## LiLaC2N4 in #11, Na-for-Li substitution (NaLi), substituted fraction x = 1/4
DFT (PBEsol) results
substitution energy: 0.80 eV

## BaNi2Si in #194, neutral vacant Si site (VSi), 32-atom cell, chemical potentials of the pure elements
TM results
remark: doubtful: it includes the strain energy of another functional's geometry
formation energy: 3.84 eV

## ScNi3Ga2 in #194
DFT (r2SCAN) results
E_form: -0.56 eV per atom

## CaZnAsH in #166, neutral interstitial Ca (Ca(i)), 56-atom cell, chemical potentials of the pure elements
DFT (PBEsol) results
formation energy: 1.94 eV

## Cs2TaBrI5 in #107, Se-for-Br substitution (SeBr), substituted fraction x = 1/4
DFT-LDA results
density of electronic states g(E) within roughly 0.4 eV on either side of the Fermi level: 0.648 states/eV per atom

## (100)-oriented Co2WSi2 surface in #139, slab thickness = 5.3 Å
hybrid DFT (HSE06) results
remark: doubtful: it includes the strain energy of another functional's geometry
surface energy per unit area: 2.65 J m⁻²

## CdIn2O4 in I41/amd, Tl substituting for Cd, 1 in 4
OFR2 results
remark: doubtful: it includes the strain energy of another functional's geometry
substitution energy: 1.17 eV

## Pd10ZnCd in P4/mmm
DFT (r2SCAN) results
average volume per atom: 15.2 A^3/atom

## (101)-oriented PtAuSn4 surface in #123, slab thickness = 11.4 Å
N12 results
work function φ: 3.76 eV

## La4SeS3 in #221
PET-OMat-S (machine-learned potential) results
transverse elastic wave velocity in the polycrystal: 2.277 km s⁻¹
θ_D from the mean sound velocity: 256.1 K

## Na2HOBr in P21/m
DD-RSH-CAM results
theoretical largest energy gap near the Fermi level: 7.012 eV
theoretical electronic gap between occupied and empty levels: 7.012 eV

## K4PbF6 in #167, neutral interstitial Cu (Cu(i)), 44-atom cell, chemical potentials of the pure elements
hybrid DFT (HSE06) results
remark: doubtful: it includes the strain energy of another functional's geometry
formation energy: 2.33 eV